First-principles data

At the HSE06+SOC level, α-titanium nitride bromide (Pmmn) shows an undoped Seebeck coefficient at 900 K of 73 uV/K. According to r2SCAN meta-GGA, Y2MgSnO6 (R3) (remark: signs depend on the cell's orientation) has an e11 of -0.01 C m⁻², an e14 of 0.05 C m⁻², an e15 of 0.29 C m⁻², an e22 of -0.08 C m⁻², an e31 of 0.66 C m⁻² and an e33 of 1.96 C m⁻².